Simulation summary

When rhombohedral KHoS2(10-14) covered by CrB-type NiB(110) is calculated with r2SCAN+rVV10 with HSE06 band edges (remark: this method failed a lab check: a barrier's change between two metals on one substrate; 4f levels left out), the Schottky barrier height for electrons is 1.27 eV and the Schottky barrier height for holes is 1.91 eV.
When a cubic MgSe(100)/tetragonal BiOF(001) junction is calculated with r2SCAN+rVV10, the work of separation per unit area is 1.11 J/m2, the minimum distance across the interface d_min is 2.05 angstrom and the interface dipole is 1.03 eV.